First-principles data

| Formula | Symmetry | System | Theory | Remark | Result |
|---|---|---|---|---|---|
| rhombohedral TlSmS2 | R-3m | conduction electrons | hybrid DFT (HSE06) | - | 900 K Seebeck coefficient when doped to 1e+18 carriers per cubic centimeter -776 μV K⁻¹; 900 K Seebeck coefficient when doped to 1e+19 carriers per cubic centimeter -577 μV K⁻¹; 900 K Seebeck coefficient when doped to 1e+20 carriers per cubic centimeter -380 μV K⁻¹; 900 K Seebeck coefficient when doped to 1e+21 carriers per cubic centimeter -190 μV K⁻¹ |
| tetragonal CuAlSiSe4 | I-4 | - | DFT (r2SCAN) | - | rms thermal displacement of Se atoms parallel to c at 298 K 0.104 angstrom; u_rms of Se perpendicular to c at 298 K 0.098 angstrom |
| tetragonal InAlMoO6 | P42nm | - | DFT (r2SCAN) | - | rms thermal displacement of In atoms parallel to c at 298 K 0.056 angstrom; u_rms of In perpendicular to c at 298 K 0.071 angstrom; rms thermal displacement of Al atoms parallel to c at 298 K 0.058 angstrom; u_rms of Al perpendicular to c at 298 K 0.068 angstrom; rms thermal displacement of Mo atoms parallel to c at 298 K 0.049 angstrom; u_rms of Mo perpendicular to c at 298 K 0.057 angstrom |
| cubic ZrTi3N4 | Pm-3m | - | DFT (r2SCAN) | - | resistivity temperature coefficient α at 300 K 0.41 % per K; 77 K resistivity 2.3 μΩ cm; ρ_wire (8 nm, 300 K, best of three axes) 27 μΩ cm; current-weighted electron mean free path at 300 K 2.9 nm; Drude lifetime τD at T = 300 K 3.8 fs; electronic part of the thermal conductivity at 300 K derived from the electrical resistivity via the W–F law 33 W m⁻¹ K⁻¹ |
| cubic NbRhGe | F-43m | - | DFT (r2SCAN) | - | static dielectric constant ε0 29 |
| hexagonal SrCuP | P63/mmc | conduction electrons | HSE06 + SOC | - | 900 K Seebeck coefficient when doped to 1e+18 carriers per cubic centimeter 88 μV K⁻¹; 900 K Seebeck coefficient when doped to 1e+19 carriers per cubic centimeter -32 μV K⁻¹; 900 K Seebeck coefficient when doped to 1e+20 carriers per cubic centimeter -275 μV K⁻¹; 900 K Seebeck coefficient when doped to 1e+21 carriers per cubic centimeter -128 μV K⁻¹ |
| orthorhombic LaInSe2 | Amm2 | - | r2SCAN and r2SCAN+rVV10 | has imaginary modes | ion-clamped dielectric constant 15.2; refractive index (RI) 3.90; birefringence 1.135; below-bandgap Fresnel reflectance 0.351; optical polarizability 20.7 Å³ per formula unit; ωLO,max 214 cm⁻¹ |
| orthorhombic BaYCuTe2S | Cmcm | - | HSE06 + SOC | - | intrinsic carrier concentration at 600 K 9.3e+14 cm⁻³; intrinsic carrier concentration at 900 K 6e+16 cm⁻³ |